Simulation summary

NaIBr3 [P-1], S substituting for Br (3-fold site), 1 in 18 by CAM-B3LYP -> computed gap between filled and empty levels 4.277 eV, net spin moment of the cell 1 μB, largest spin moment on one atom 0.460 μB
Sr2SnO4 [P42/ncm], Cr substituting for Sn, 1 in 4 by DD-RSH-CAM -> computed gap between filled and empty levels 4.843 eV, net spin moment of the cell 2 μB, largest spin moment on one atom 1.903 μB
half-Heusler NbIrGe [F-43m], neutral iridium on the germanium site, 48 atoms/cell by hybrid DFT (HSE06) (remark: doubtful: the run may have ended in a false, metastable or unconverged electronic or spin state) -> computed gap between filled and empty levels 0.000 eV
Ba3SiCl2 [Immm], Te substituting for Cl, 1 in 10 by DFT-PBEsol (remark: doubtful: it relaxed to a cell whose proportions differ from the given one's by over 8%) -> computed gap between filled and empty levels 0.000 eV
rhombohedral Hg2Zn2SeTe3 [R3m] by DFT (r2SCAN) -> computed gap between filled and empty levels 0.000 eV
cubic MgYHgTl [F-43m] by hybrid DFT (HSE06) -> computed gap between filled and empty levels 0.000 eV
wolframite-type ZnMoO4, tin substituting for molybdenum, 1/4 substitution by r2SCAN+rVV10 -> computed gap between filled and empty levels 0.308 eV
delta-GaSe [P6_3mc], bismuth substituting for selenium (site 3 of 4), 1/24 substitution by HSE06+D3(BJ) -> computed gap between filled and empty levels 0.000 eV
monoclinic CdHg5Se2Te4 [Cm], neutral vacant tellurium site (site 1 of 4), 36 atoms/cell by DFT-PBEsol -> computed gap between filled and empty levels 0.060 eV
InGa5BAs7 [R3m] by hybrid DFT (HSE06) -> computed gap between filled and empty levels 0.170 eV
Ga7P3As2Sb2 [Cm], Ge substituting for Ga (site 3 of 7), 14.3% Ge by hybrid DFT (HSE06) -> computed gap between filled and empty levels 0.000 eV
hexagonal YAuO2 [P6_3/mmc], neutral oxygen interstitial, 32 atoms/cell by HSE06@PBE (remark: doubtful: the k-points may have missed a band edge, or a crossing of bands) -> computed gap between filled and empty levels 0.601 eV
monoclinic TiS3 [P2_1/m] by DFT (LDA) -> computed gap between filled and empty levels 0.139 eV
Hf3ZrS4Se4 [P2/m], Bi substituting for Se (next to 3 Hf), 1 in 8 by HSE06+D3(BJ) -> computed gap between filled and empty levels 0.000 eV
Sn3Ge8Si [P3m1], Al substituting for Si, 1 in 4 by DFT (r2SCAN) -> computed gap between filled and empty levels 0.000 eV
413 MAX phase Ti4AlN3, palladium substituting for aluminum, 25% Pd substitution by vdW-DF2 -> computed gap between filled and empty levels 0.000 eV